{"compound": "lanthanum palladium antimonide (La₂PdSb₂)", "space_group": "P6₃mc, #186", "system": "neutral Pd interstitial (Pdᵢ), 40-atom cell", "method": "r²SCAN", "DOS within ~0.4 eV of EF [states/eV per atom]": 0.190}
{"compound": "Ca3Cu2Ga9", "space_group": "C2/m", "method": "SOGGA", "DOS within ~0.4 eV of EF [states/eV per atom]": 0.265}
{"compound": "La-Ag-Ga compound La₄AgGa", "space_group": "P4/mcc, #124", "system": "neutral vacancy on the La sublattice (V_{La}), 24-atom cell", "method": "GGA-PBEsol", "DOS within ~0.4 eV of EF [states/eV per atom]": 1.232}
{"compound": "Mg6LaCu2", "space_group": "P4/mmm", "system": "Au substituting for Mg (site 2 of 3), 1 in 24", "method": "HSE", "DOS within ~0.4 eV of EF [states/eV per atom]": 0.450}
{"compound": "La₃N₂S", "space_group": "P3̄m1, #164", "system": "neutral C at an interstitial site (Cᵢ), 24-atom cell", "method": "r²SCAN+SOC", "DOS within ~0.4 eV of EF [states/eV per atom]": 0.223}
{"compound": "Sc-Co-Pd-Zn compound Sc₄CoPd₂Zn", "space_group": "R3̄m, #166", "system": "neutral O at an interstitial site (Oᵢ), 32-atom cell", "method": "r²SCAN+rVV10", "DOS within ~0.4 eV of EF [states/eV per atom]": 0.586}
{"compound": "Sc2Ti2Sn2O", "space_group": "I4/mmm", "system": "neutral N interstitial, 35-atom cell", "method": "LDA", "DOS within ~0.4 eV of EF [states/eV per atom]": 0.776}
{"compound": "alpha-SnO", "system": "Pt-for-Sn substitution (Pt_{Sn}), 1 in 16", "method": "LDA", "DOS within ~0.4 eV of EF [states/eV per atom]": 0.046}
{"compound": "La-Pd-In compound LaPdIn₄", "space_group": "Cmcm, #63", "method": "r²SCAN", "DOS within ~0.4 eV of EF [states/eV per atom]": 0.348}
{"compound": "niobium nickel silicide (Nb₂NiSi₂)", "space_group": "Immm, #71", "system": "neutral Ni antisite on the Nb site (Ni_{Nb}), 35-atom cell", "method": "GGA-PBEsol", "DOS within ~0.4 eV of EF [states/eV per atom]": 0.428}
{"compound": "WRu3Si2", "space_group": "P4/mmm", "system": "Ge substituting for Si, 25% Ge", "method": "BLYP", "DOS within ~0.4 eV of EF [states/eV per atom]": 0.449}
{"compound": "La-Pd-Zn-Al compound La₂Pd₄ZnAl₃", "space_group": "C222, #21", "system": "Tl-for-Al substitution (Tl_{Al}) (4-fold site), 1 in 9", "method": "r²SCAN", "DOS within ~0.4 eV of EF [states/eV per atom]": 0.630}
{"compound": "Sc₆SeS₅", "space_group": "C2/m, #12", "method": "r²SCAN", "DOS within ~0.4 eV of EF [states/eV per atom]": 0.504}
{"compound": "TaCo2Cu", "space_group": "P4/mmm", "method": "r²SCAN", "remark": "doubtful: the average over energy may be far from the value at the Fermi level itself, and can even change the other way", "DOS within ~0.4 eV of EF [states/eV per atom]": 0.278}
{"compound": "Mo3Ge2Si4", "space_group": "I4/mmm", "method": "AM05", "DOS within ~0.4 eV of EF [states/eV per atom]": 0.164}
{"compound": "La-Ag-Al compound La₂Ag₂Al₃", "space_group": "C2/m, #12", "method": "SG4", "DOS within ~0.4 eV of EF [states/eV per atom]": 0.650}
{"compound": "Cu-Zn-Ga compound Cu₉ZnGa₂", "space_group": "P4/mmm, #123", "system": "neutral Zn antisite on the Ga site (Zn_{Ga}), 48-atom cell", "method": "GGA-PBEsol", "DOS within ~0.4 eV of EF [states/eV per atom]": 0.293}
{"compound": "iron nickel selenide (FeNiSe₄)", "space_group": "C2/m, #12", "method": "BEEF-vdW", "DOS within ~0.4 eV of EF [states/eV per atom]": 0.695, "spin polarization P close to the Fermi level [%]": -41.14, "maximum site-projected spin moment [Bohr magnetons]": 1.474}
{"compound": "Ba3Au4", "space_group": "R-3", "method": "HISS", "DOS within ~0.4 eV of EF [states/eV per atom]": 0.486}
{"compound": "ordered Sn₀.₆Ge₀.₄", "space_group": "I4̄m2, #119", "system": "neutral Sn interstitial (Snᵢ), 30-atom cell", "method": "r²SCAN+D3(BJ)", "DOS within ~0.4 eV of EF [states/eV per atom]": 0.113}
{"compound": "Pt-Pd-Cu compound Pt₄PdCu₇", "space_group": "P3̄m1, #164", "system": "Cd-for-Cu substitution (Cd_{Cu}) (site 1 of 4), 14.3% Cd", "method": "HSE", "DOS within ~0.4 eV of EF [states/eV per atom]": 0.325}
{"compound": "Ti-In compound Ti₅In₂", "space_group": "C2/m, #12", "method": "GAM", "DOS within ~0.4 eV of EF [states/eV per atom]": 1.181}
{"compound": "Sc4SbTe3", "space_group": "I4/mmm", "system": "neutral Te vacancy (site 1 of 2), 32-atom cell", "method": "HSE", "DOS within ~0.4 eV of EF [states/eV per atom]": 0.518}
{"compound": "Ta₃MoS₆Se₂", "space_group": "Imm2, #44", "system": "Nb-for-Ta substitution (Nb_{Ta}) (next to 4 S and 2 Se), 1 in 6", "method": "rVV10", "DOS within ~0.4 eV of EF [states/eV per atom]": 0.570}